c-In2O3, (Zr_In–F_i) defect complex, charge +1, spin 1/2, on the In site with 6 O at a mean 2.19 Å, about C1 symmetry, nucleus: In with 6 O at 2.09 to 2.23 Å, 2.13 Å from the atom with the most spin by HSE06 (remark: a lower, rearranged state exists) => quadrupolar coupling constant CQ of ¹¹⁵In 138 MHz, quadrupolar asymmetry parameter ηQ 0.59, Voronoi spin population of the atom -0.005 electrons, s contribution to the site's PAW-sphere spin magnetisation -0.004 electrons, local p-channel spin population (PAW-sphere projection) -0.007 electrons